When dissociation of adsorbed N2H4 into 2 adsorbed NH2 on Mo(110) at an I precoverage of 6.2 nm⁻² (1.12 nm² cell) is calculated with optB88-vdW//rev-vdW-DF2 (remark: not checked against measurements), the ΔE_r (each adsorbed species calculated separately) is -2.50 eV.

When the reaction Si-O + H2 → Si-H + H-O of one molecule with one Si-O bond in Zn2SiO4 in non-crystalline form (single site picked for low TS energy, d(Si–O) = 1.6 Å, attacked Si coordination 4 O, leaving O coordination 1 Si + 1 Zn, ∠Si–O–Zn = 109°) is calculated with r²SCAN on r²SCAN+rVV10 geometries (remark: barely checked against measurements; a learned potential made the glass; probably about 0.2 eV too low, to judge by coupled cluster on molecules; the search is unsure in glasses with a metal; reducing the cations instead may be far more favourable; the highest of 2 saddles; includes the molecule's move from another atom, where it may react more easily; a higher saddle may lie on the way), the barrier height from the molecule's lowest-energy configuration adjacent to the bond is 1.23 eV.

When the reaction O-H* + WF6 → O-WF5* + HF (first ligand exchange) on β-Si3N4(0001) functionalized with 6.0 OH and 6.0 NH per square nanometer (computational cell spanning 1.50 nm^2) is calculated with r²SCAN+rVV10 (remark: charges from the smooth valence density), the net Bader charge of the reacting H at the TS is 0.70 e, the net Bader charge of the reacting W at the TS is 3.37 e and the net Bader charge of the reacting F at the TS is -0.74 e.

When the reaction Ni(tmeda)Cl2* → Ni(tmeda)Cl* + Cl* on Al/Ni-terminated NiAl(110) precovered with 7.3 CH3 per nm² (1.64 nm² cell, tmeda: tetramethylethylenediamine) is calculated with rev-vdW-DF2 (remark: this method missed its lab check on clean surfaces' barriers; any barrier to entering the layer is left out; only an estimate, as no saddle converged), the E_a,app (from the gas-phase reactant) is -0.51 eV.

When an O atom (neighbours Ga at 1.84 Å (which has 4 O), Ga at 1.88 Å (3 O), Zn at 1.94 Å (4 O); 2.94 Å from the defect) at an O vacancy (charge 0; the missing O was bonded to 3 Ga; nearest metals Ga at 1.4 Å, Ga at 1.9 Å, Ga at 2.7 Å, Zn at 3.2 Å and Ga at 3.5 Å) in amorphous Ga-Zn mixed oxide with a molar Ga-to-Zn ratio of 2:1 is calculated with HSE06 ΔSCF on r²SCAN geometries (remark: not checked against measurements; a learned potential made the glass), the O 1s BE shift vs. mean O BE of the defect-free film is -0.80 eV.

When a free-standing 0.97 nm thick (010) film of HfSi2 [Cmcm] (6 atomic layers, both faces Si-terminated and cut 2.10 Å above the next Hf layer, 300 K, current along [100]) is calculated with RPBE on rescaled r²SCAN geometries (remark: not checked against measurements), the width-normalised Sharvin conductance G_Sh/W is 10.8 G₀/nm, the ballistic electrical conductance divided by cross-section area is 0.849 ×10¹⁵ S/m², the area-normalized ballistic conductance relative to bulk is 2.24 and the relative conductivity σ/σ_bulk (constant-τ approximation, same τ for both) is 1.66.

We ran rev-vdW-DF2 on HCHO* → HCO* + H* on Ru(0001) already carrying 11.8 × 10¹⁴ O adatoms/cm² (periodic surface cell of 1.02 square nanometres) (remark: the barrier may be too high, as the path starts above the reactants' lowest state) and found that its C-H bond length in the transition state (breaking bond) is 1.68 Å, its TS imaginary mode frequency with a frozen slab (absolute value) is 468 cm⁻¹, its q_Bader(ads) at the TS is -0.39 e and its E_ZPE(TS) − E_ZPE(IS) is -0.16 eV.

We ran LAK with a full core hole on r²SCAN geometries on the O atom (of those within 4 Å) whose 1s level changes most at an O vacancy (charge 0) in amorphous InGaZnO4 (cooled at 270 K/ps) (remark: such values missed their lab check; a learned potential made the glass; some sites may ionize in a larger cell; some sites aren't minima in HSE06; some sites include a lasting rearrangement of the glass) and found that its O K-edge onset shift relative to the same atom without the defect, averaged over the 3 sites bonded to 2 In and 2 Zn is -0.22 eV, its ΔE_onset(O K-edge), defect minus pristine at the same atom, mean of 4 sites bonded to 3 In is -0.38 eV, its shift of the O K-edge absorption onset relative to the same atom without the defect, mean over the 3 sites bonded to 1 In, 1 Ga and 1 Zn is -0.43 eV, its shift in the centre of gravity of the O K-edge absorption with respect to the same atom in the absence of the defect, mean across 32 sites is -0.05 eV, its defect-induced shift of the O K-edge XAS centroid for the same atom (lowest of 32 sites) is -0.42 eV and its O K-edge absorption centroid shift relative to the same atom without the defect, maximum over 32 sites is 0.29 eV.

We ran PBEsol on HSE06 geometries on a C interstitial (C_i) in germanium-I (at the measured lattice, charge +1, spin 1/2, about C2v symmetry, nucleus: Ge with 1 C at 1.86 Å and 2 Ge at 2.39 Å, 1.86 Å from the atom with the most spin) (remark: the isotropic part lacks core polarization) and found that its isotropic hyperfine coupling A_iso of the ⁷³Ge nucleus is 6.96 MHz and its uniaxial part (A∥ − A_iso)/2 of the Ge-73 hyperfine tensor is 0.31 MHz.

We ran RPBE//rev-vdW-DF2 on Ir(acac)(CO)2_ad → Ir(CH3C(O)CC(CH3)O)(CO)2_ad + H_ad on iridium (111) bearing 5.0 preadsorbed C2H5 per nm² (1.61 nm² cell, acac: acetylacetonate) (remark: the barrier may be too low, as DFT didn't follow the whole path; DFT didn't follow the whole path) and found that its E_a,app (from the gas-phase reactant) is 3.60 eV.

We ran rev-vdW-DF2//r²SCAN+rVV10 on the ligand transfer Cl* + Al(CH3)3 → CH3* + AlCl(CH3)2, which hands CH3 to a top Hf atom (originally bonded to 4 O and 3 Cl) on Cl-covered monoclinic HfO2(-111), 9.2 Cl atoms/nm² (in-plane supercell area: 1.31 nm2) (remark: not checked against measurements; a far lower form of the product probably exists; includes the strain of a crowded layer) and found that its reaction energy ΔE = E(separated products) − E(separated reactants) is 0.28 eV, its E(adsorbed products) − E(separated reactants) is -0.10 eV and its energy of the desorbed gaseous product relative to its adsorbed state is 0.38 eV.

We ran r²SCAN on (Mg, Zr) co-doped layered hexagonal AlN with 8.33% Mg and 8.33% Zr on the cation sites, layers held flat (epitaxial constraint: wurtzite-phase (0001), biaxial strain +2%, single quasirandom configuration, Al40Mg4Zr4N48) (remark: not checked against measurements) and found that its energy relative to the wurtzite film is 201.2 meV per formula unit.

When interstitial Pd diffusion in rhombohedral perovskite lanthanum aluminate (path: the lowest for long-range travel, charge +2) is calculated with r²SCAN (remark: rough, as the host's stress is far from linear; depends on the cell's size; not checked against measurements), the ΔV_m (> 0 if the migration barrier rises under compression) is 4.8 Å^3, the biaxial strain sensitivity of the activation energy for migration, (001) plane, tension positive is -214 meV/%, the minimum strain derivative of the migration barrier over orientations, uniaxial stress along [100] (tensile strain positive) is -224 meV/% and the maximum strain derivative of the migration barrier over orientations, uniaxial stress along [100] (tensile strain positive) is 40 meV/%.

We ran HSE06 on r²SCAN geometries on an O atom (bonded to 3 In; 3.54 Å from the defect) at an O vacancy holding two H (charge 0; as two H on metals; the missing O was bonded to 4 In; nearest metals In at 2.1 Å, In at 2.2 Å, In at 2.3 Å, In at 2.4 Å and Ga at 3.2 Å) in In-Ga-Zn oxide (amorphous, 4:1:1 metal atomic ratio) (remark: such values missed their lab check; a learned potential made the glass) and found that its ¹⁷O quadrupole coupling constant (C_Q) is 4.89 MHz.

When Au incorporated on the Mg sublattice (AuMg) in B1 magnesium oxide (M_tot = 1 μ_B at q = +2, M_tot = 2 μ_B at q = +1) is calculated with HISS (remark: the spin is unsure; a lower electronic state was found; such values missed their lab check), the vertical transition energy for radiative electron capture, initial charge state +2 is 4.22 eV, the E_abs for electron photoemission to the conduction band from q = +1 (vertical) is 7.55 eV, the vertical PL energy, valence band hole captured by the defect at q = +1 is 0.26 eV and the vertical hole photoionization energy of the defect in charge state +2 is 3.59 eV.

When the cleavage of SiH3N(CH3)2* into SiH2N(CH3)2* and H* on the (111) face of Ni/Si-terminated NiSi predosed with 1.9 acac per square nanometre (1.54 nm² cell, acac: acetylacetonate) is calculated with r²SCAN+rVV10//rev-vdW-DF2 (remark: the same calculation in rev-vdW-DF2 missed its lab check on clean surfaces' barriers; the saddle has no imaginary mode on a rigid slab), the E_a,app (from the gas-phase reactant) is -0.29 eV.